Computed values

r2SCAN meta-GGA predicts that an O atom (neighbours Ga at 1.84 Å (which has 4 O), Zn at 1.94 Å (4 O), In at 2.14 Å (6 O); 3.08 Å from the defect) at an O vacancy (charge +2; the missing O was bonded to 1 Ga and 2 Zn; nearest metals Ga at 2.0 Å, Zn at 2.1 Å, Zn at 2.7 Å, Ga at 3.1 Å and Ga at 3.1 Å) in amorphous InGaZnO4 (cooled at 3 K/ps) (remark: such values missed their lab check; a learned potential made the glass; the structure isn't a minimum in HSE06; includes a lasting rearrangement of the glass) has a quadrupole coupling C_Q of ¹⁷O of 4.35 MHz and a field-gradient asymmetry η of 0.35. r2SCAN with semicore states gives an O atom (bonded to 1 In and 2 Ga at 1.85 to 2.05 Å) in In-Ga-Zn oxide (amorphous, 2:2:1 metal atomic ratio) (defect-free, quenched sample 4) (remark: such values missed their lab check; a learned potential made the glass) a quadrupole coupling C_Q of ¹⁷O of 6.94 MHz. LAK on r2SCAN geometries predicts that an O atom (bonded to 2 Ga and 1 Zn; 3.29 Å from the defect) at interstitial H (charge -1; as H on metal; nearest metals Zn at 1.7 Å, Zn at 2.0 Å, Zn at 2.2 Å, Zn at 3.0 Å and Ga at 3.2 Å) in non-crystalline Ga-Zn oxide of metal composition Ga:Zn = 1:5 (remark: such values missed their lab check; a learned potential made the glass; usually not the lowest form at this charge) has a quadrupole coupling C_Q of ¹⁷O of 4.76 MHz. LAK on r2SCAN geometries gives an O atom (bonded to 3 In and 1 Zn; 3.09 Å from the defect) at an O vacancy holding one H (charge -1; as H on metal; the missing O was bonded to 2 In and 2 Zn; nearest metals Zn at 1.9 Å, Zn at 2.0 Å, In at 2.2 Å, In at 2.4 Å and Zn at 3.3 Å) in amorphous In-Zn oxide (In:Zn = 1:2) (remark: such values missed their lab check; a learned potential made the glass; it may ionize in a larger cell; metals trap two of the electrons, and in HSE06 such forms are almost never as stable as charge +1; the sign means little, as η is near 1) a quadrupole coupling C_Q of ¹⁷O of -1.75 MHz. r2SCAN with semicore states gives an O atom (bonded to 2 In and 2 Zn at 1.93 to 2.23 Å) in non-crystalline In-Zn oxide of metal composition In:Zn = 1:1 (defect-free, quenched sample 1) (remark: such values missed their lab check; a learned potential made the glass) a quadrupole coupling C_Q of ¹⁷O of -1.15 MHz. HSE06 on r2SCAN geometries predicts that an O atom (neighbours In at 2.11 Å (which has 5 O), In at 2.26 Å (5 O), In at 2.26 Å (5 O), In at 2.62 Å (6 O); 2.75 Å from the defect) at an O vacancy (charge 0; the missing O was bonded to 3 In; nearest metals In at 1.5 Å, In at 2.0 Å, In at 2.3 Å, In at 3.4 Å and In at 3.6 Å) in In2O3 (amorphous) (remark: such values missed their lab check; a learned potential made the glass; it may ionize in a larger cell) has a quadrupole coupling C_Q of ¹⁷O of -4.10 MHz and a field-gradient asymmetry η of 0.63. LAK on r2SCAN geometries predicts that an O atom (bonded to 3 Ga at 1.82 to 1.91 Å) in Ga2O3 (amorphous) (defect-free, quenched sample 1) (remark: such values missed their lab check; a learned potential made the glass) has a quadrupole coupling C_Q of ¹⁷O of 5.79 MHz. HSE06 on r2SCAN geometries predicts that an O atom (bonded to 1 In and 2 Ga; 2.59 Å from the defect) at interstitial H (charge +1; as a hydroxyl; nearest metals Ga at 2.4 Å, In at 2.7 Å, Ga at 2.8 Å, In at 2.8 Å and In at 2.8 Å) in amorphous In-Ga-Zn oxide (In:Ga:Zn = 4:2:3) (remark: such values missed their lab check; a learned potential made the glass) has a quadrupole coupling C_Q of ¹⁷O of 6.15 MHz. HSE06 on r2SCAN geometries gives an O atom (bonded to 3 In and 1 Ga; 2.90 Å from the defect) at an O vacancy holding one H (charge +1; as H on metal; the missing O was bonded to 4 In; nearest metals In at 2.0 Å, In at 2.3 Å, In at 2.5 Å, In at 2.7 Å and In at 3.6 Å) in In-Ga-Zn oxide (amorphous, 2:1:1 metal atomic ratio) (remark: such values missed their lab check; a learned potential made the glass) a quadrupole coupling C_Q of ¹⁷O of 2.68 MHz. LAK on r2SCAN geometries predicts that an O atom (bonded to 3 In and 1 Ga; 3.97 Å from the defect) at interstitial H (charge +1; as a hydroxyl; nearest metals Zn at 2.4 Å, Ga at 2.5 Å, In at 2.6 Å, In at 2.9 Å and Ga at 3.0 Å) in In-Ga-Zn oxide (amorphous, 3:2:1 metal atomic ratio) (remark: such values missed their lab check; a learned potential made the glass) has a quadrupole coupling C_Q of ¹⁷O of -1.63 MHz. r2SCAN meta-GGA predicts that an O atom (bonded to 3 In and 1 Zn at 2.08 to 2.27 Å) in In-Ga-Zn oxide (amorphous, 1:1:4 metal atomic ratio) (defect-free, quenched sample 3) (remark: such values missed their lab check; a learned potential made the glass; the sign means little, as η is near 1) has a quadrupole coupling C_Q of ¹⁷O of 2.17 MHz and a field-gradient asymmetry η of 0.93. LAK on r2SCAN geometries predicts that an O atom (bonded to 4 In at 2.11 to 2.27 Å) in In-Ga-Zn oxide (amorphous, 5:1:3 metal atomic ratio) (defect-free, quenched sample 2) (remark: such values missed their lab check; a learned potential made the glass) has a quadrupole coupling C_Q of ¹⁷O of 0.88 MHz. HSE06 on r2SCAN geometries predicts that an O atom (bonded to 3 In and 1 Ga at 1.91 to 2.20 Å) in non-crystalline In-Ga oxide of metal composition In:Ga = 3:1 (defect-free, quenched sample 3) (remark: such values missed their lab check; a learned potential made the glass; the sign means little, as η is near 1) has a quadrupole coupling C_Q of ¹⁷O of 2.53 MHz. r2SCAN meta-GGA predicts that an O atom (bonded to 4 In; to 3 In without the defect; 3.07 Å from the defect) at an O vacancy holding two H (charge 0; as two H on metals; the missing O was bonded to 2 In, 1 Ga and 1 Zn; nearest metals Ga at 2.0 Å, In at 2.4 Å, Zn at 2.4 Å, In at 2.5 Å and In at 3.2 Å) in amorphous In-Ga-Zn oxide (In:Ga:Zn = 4:1:1) (remark: such values missed their lab check; a learned potential made the glass) has a quadrupole coupling C_Q of ¹⁷O of 5.36 MHz and a field-gradient asymmetry η of 0.48. LAK on r2SCAN geometries predicts that an O atom (bonded to 3 In and 1 Ga; 3.85 Å from the defect) at an O vacancy holding two H (charge 0; as two H on metals; the missing O was bonded to 2 In and 2 Zn; nearest metals Zn at 1.9 Å, In at 2.2 Å, Zn at 2.5 Å, In at 2.5 Å and Zn at 3.0 Å) in In-Ga-Zn oxide (amorphous, 3:1:1 metal atomic ratio) (remark: such values missed their lab check; a learned potential made the glass) has a quadrupole coupling C_Q of ¹⁷O of 3.12 MHz. r2SCAN meta-GGA gives an O atom (bonded to 3 Zn; 2.74 Å from the defect) at an O vacancy holding one H (charge -1; as H on metal; the missing O was bonded to 1 Ga and 3 Zn; nearest metals Ga at 1.7 Å, Zn at 2.0 Å, Zn at 2.7 Å, Zn at 3.1 Å and Zn at 3.2 Å) in In-Ga-Zn oxide (amorphous, 1:3:6 metal atomic ratio) (remark: such values missed their lab check; a learned potential made the glass; it may ionize in a larger cell; metals trap two of the electrons, and in HSE06 such forms are almost never as stable as charge +1) a quadrupole coupling C_Q of ¹⁷O of 3.56 MHz and a field-gradient asymmetry η of 0.64.